Simulation summary

hydroxylated α-Al2O3(0001) with 15.3 bridge-bonded OH per nm², in which 15.3 OH per nm² have been substituted by F, reaction OH(surface) + HF(g) → F(surface) + H2O(g), in-plane supercell area: 1.37 nm2
functional: r2SCAN+rVV10
remark: not checked against measurements
cumulative average reaction energy up to this coverage, starting from zero: -0.47 eV
mean reaction energy between 10.2 nm⁻² and this coverage: -0.30 eV

gas-phase reaction Al(OEt)3 → AlH(OEt)2 + MeCHO
functional: transition-state theory on ωB97M(2)//PBE0-D3(BJ)
remark: not checked against measurements; the saddle lies below the separated products
log10[k∞(200 °C)/s⁻¹]: -5.3
log10[k∞(300 °C)/s⁻¹]: -1.9
log10[k∞(400 °C)/s⁻¹]: 0.4

otherwise H-terminated Si(001)-(2×1) with rebonded SB steps, reaction Si2H5* + H* → SiH2* + SiH4(g) (elimination from an adsorbed fragment; the group's SiH3 leaves with the other site's H) at two neighbouring rebonded atoms at a step's foot (Si-Si2H5 and Si-H), 4.73 nm² simulation cell
functional: transition-state theory on r2SCAN+rVV10
remark: not checked against measurements
decadic logarithm of the kinetic constant for passing over the barrier, k in s⁻¹, at 400 °C: -7.5
decadic logarithm of the kinetic constant for passing over the barrier, k in s⁻¹, at 600 °C: -3.1
decadic logarithm of the kinetic constant for passing over the barrier, k in s⁻¹, at 800 °C: -0.3
decadic logarithm of the kinetic constant for passing over the barrier, k in s⁻¹, at 1000 °C: 1.6

Rh(111) (clean surface), intact adsorbed MeNH2, adsorption density 1.01 nm⁻²
functional: r2SCAN on r2SCAN+rVV10 geometries
work function after adsorption: 4.12 eV

same-plane nearest-neighbor selenium vacancy pair in an isolated 2H-WSe2 monolayer
functional: HSE06
remark: not checked against measurements
pairing energy (> 0 is attractive) for neutral pair from neutral constituents: 0.03 eV

SiF on tetragonal WSi2(112) with Si termination
functional: r2SCAN+rVV10//rev-vdW-DF2
remark: the same calculation in rev-vdW-DF2 missed its lab check; the surface itself rearranges
formation energy taking HF(g), SiH4(g) and H2(g) as reference states: -1.39 eV

hydrogenated amorphous silicon carbon nitride (SiCN:H) with 39 at.% H (model composition Si36N22C28H54), one CO molecule, bottleneck in one cell, ring of 13 Si + 10 C + 3 N, center 1.81 Å from the closest atom of the pristine glass, closest contact d(O–H) = 2.27 Å
functional: transition-state theory on r2SCAN+rVV10
remark: not checked against measurements; the glass is a bond-switching model; for the intact gas, which may also react with the glass; uncertain by an order of magnitude or more; a real film may be far more permeable
log10 P at 25 °C for that cell (dilute-gas permeability P in mol/(m·s·Pa)): -23.0
log10 P at 200 °C for that cell (dilute-gas permeability P in mol/(m·s·Pa)): -20.1
log10 P at 400 °C for that cell (dilute-gas permeability P in mol/(m·s·Pa)): -18.6

CH2CH(ads) on CH3C-precovered Ir(111) with a CH3C areal density of 3.9 × 10^14 cm⁻², periodic surface cell of 1.03 square nanometres
functional: r2SCAN+rVV10//rev-vdW-DF2
remark: the same calculation in rev-vdW-DF2 missed its lab check on clean surfaces
reaction energy of formation from gaseous CH4 and gaseous H2: 1.64 eV